According to rMS-RPBEl, Ti10B5CSi4 (Pm) (remark: doubtful: it includes the strain energy of another functional's geometry) has an enthalpy of mixing ΔH_mix from the R-3m end members Ti5C3Si2 and Ti5B3Si2 of -1.096 meV/atom.